DFT results

Calculations on monoclinic CHf2Zr2 (C2/m, No. 12) with DFT-r2SCAN yield a K0 of 120 GPa.